DFT results

When a sheet of monoclinic Nb1 Sb1 Se4 [#12] (1-layer) is calculated with rev-vdW-DF2, the formation energy from the elements is -0.41 eV per atom.
When orthorhombic Ni1 Ti1 [#62] is calculated with LDA (remark: doubtful: it includes the strain energy of another functional's geometry), the formation energy from the elements is -0.42 eV per atom. As measured, Ni1 Ti1 (phase not stated) has a formation enthalpy of -15.9 kcal/mol (298 K).
We ran HSE on orthorhombic Hf3 N1 Zr6 [#36] (remark: doubtful: it includes the strain energy of another functional's geometry) and found that its formation energy from the elements is -0.41 eV per atom.
We ran PET-OMat-S (machine-learned potential) on monoclinic Ga5 In2 Sb7 [#8] and found that its formation energy from the elements is -0.12 eV per atom.
When a sheet of monoclinic Cl1 Cu1 I1 [#12] (1-layer) is calculated with MACE-MPA-0 (machine-learned potential) (remark: doubtful: it includes the strain energy of another functional's geometry), the formation energy from the elements is -0.44 eV per atom.
When Ni2Ag2In5Bi [P3m1] is calculated with r2SCAN+rVV10 (remark: doubtful: it includes the strain energy of another functional's geometry), the formation energy from the elements is 0.00 eV per atom.
When Y2Ag2ZrTiS8 [C2/m] is calculated with HSE, the formation energy from the elements is -1.55 eV per atom.
When hexagonal Al3 Pt1 Sn2 Sr3 [#189] is calculated with GGA-PBEsol, the formation energy from the elements is -0.59 eV per atom.
We ran r²SCAN on monoclinic Be2 Hg8 S1 Se6 Te3 [#5] and found that its formation energy from the elements is -0.27 eV per atom.
We ran SevenNet-l3i5 (machine-learned potential) on a sheet of monoclinic S1 Te3 Ti2 [#6] (1-layer) (remark: doubtful: it includes the strain energy of another functional's geometry) and found that its formation energy from the elements is -0.88 eV per atom.
We ran GGA-PBEsol on perovskite LuGaO3 [Pnma] and found that its formation energy from the elements is -2.77 eV per atom.
When a sheet of trigonal Co1 Mn2 O6 [#162] (1-layer) is calculated with r²SCAN (remark: doubtful: it includes the strain energy of another functional's geometry), the formation energy from the elements is -1.60 eV per atom.
When CdGeBr4 [C2/m] is calculated with N12 (remark: doubtful: it includes the strain energy of another functional's geometry), the formation energy from the elements is -0.68 eV per atom.
We ran GGA-PBEsol on orthorhombic Ba4 Cu1 F4 Fe1 O4 [#65] and found that its formation energy from the elements is -2.72 eV per atom.
We ran LDA on tetragonal Ag2 Ba1 In1 Se4 [#121] (remark: doubtful: it includes the strain energy of another functional's geometry) and found that its formation energy from the elements is -0.69 eV per atom.
When La3Fe2N3P2 [I4/mmm] is calculated with GGA-PBEsol, the formation energy from the elements is -1.33 eV per atom.
When tetragonal Rh5 Si1 Zn4 [#123] is calculated with GGA-PBEsol, the formation energy from the elements is -0.53 eV per atom.
We ran LDA on rhombohedral Hf1 O3 Zn1 [#148] (remark: doubtful: it includes the strain energy of another functional's geometry) and found that its formation energy from the elements is -3.03 eV per atom.
When monoclinic Al4 B4 N7 P1 [#6] is calculated with HSE (remark: doubtful: it includes the strain energy of another functional's geometry), the formation energy from the elements is -0.80 eV per atom.
When Hf2Ni [I4/mcm] is calculated with PET-OMat-S (machine-learned potential), the formation energy from the elements is -0.33 eV per atom.
When Cs4Mg2SnSi [Amm2] is calculated with GGA-PBEsol, the formation energy from the elements is -0.07 eV per atom.
When tetragonal Ba1 Pb3 S3 Se1 [#139] is calculated with r²SCAN, the formation energy from the elements is -1.09 eV per atom.
When monoclinic Au2 Cu4 Pt3 [#12] is calculated with r2SCAN+rVV10 (remark: doubtful: it includes the strain energy of another functional's geometry), the formation energy from the elements is -0.10 eV per atom.
When tetragonal zirconium dioxide (ZrO2) [#125] is calculated with TM (remark: doubtful: it includes the strain energy of another functional's geometry), the formation energy from the elements is -3.53 eV per atom. Measurements on ZrO2 (baddeleyite, P21/c) find a formation enthalpy of -1100.6 kJ/mol.